Crystal	Symmetry	Case	Method	Remark	Result
α-quartz silicon(IV) oxide	P3221	B–vacancy defect pair (BSi–VO), total magnetization (μB): 0 for q = +1, 1 for q = 0, metastable minimum for q = 0	r2SCAN meta-GGA	such values missed their lab check	Franck–Condon relaxation energy in charge state +1 after a vertical transition from charge state 0 2.89 eV
gas-phase dissociative ionization e⁻ + Ir(dmae) → Ir⁺ + dmae + 2 e⁻	-	dmae: 2-dimethylaminoethoxo	PBE0-D3(BJ)//ωB97X-D3(BJ)	not checked against measurements; a ground state's spin is unsure	Eth (thermochemical, 0 K) 11.98 eV
anatase TiO2 supercell of 8 formula units with 4 Ti replaced by Ga and 2 O vacancies	-	lowest-energy arrangement identified, zero stress, space group P1, ideal anatase setting with a ≤ b, monodomain, clamped (constant-strain) response at 0 K	DFT (PBEsol)	the same calculation in r2SCAN+rVV10 missed its lab check; the anatase cell is probably only metastable; the anatase cell is partly reconstructed	orientationally averaged static dielectric constant 19.0; εa(0) 13.6; b-axis static k value 23.4; zero-frequency relative permittivity for E ∥ c 20.1
low-density amorphous InGaZnO4 (5.53 g/cm³)	-	Ga atom (bonded to 4 O; 3.49 Å from the defect) at an O vacancy (charge +2; the missing O was bonded to 3 In; nearest metals In at 2.3 Å, In at 2.4 Å, In at 3.0 Å, Ga at 3.5 Å and In at 3.6 Å)	r2SCAN meta-GGA	not checked against measurements; a learned potential made the glass; includes a lasting rearrangement of the glass; without the cell's charged background, about 0.2 eV higher per unit of positive charge; with the core hole its sign may differ	initial-state Ga 1s core-level shift (CLS) from the mean Ga binding energy in the defect-free film 0.35 eV; ΔEB(Ga 1s, initial state) with respect to the same site in the defect-free cell 0.23 eV